Task: estimate the PBE0 result for the Hg_Ag defect in AgNO3 [R-3c, no. 167] (1 in 6).
Answer: theoretical HOMO-LUMO gap 1.727 eV, total spin moment m_s of the cell 1 μ_B and max. atomic spin moment m_s 0.388 μ_B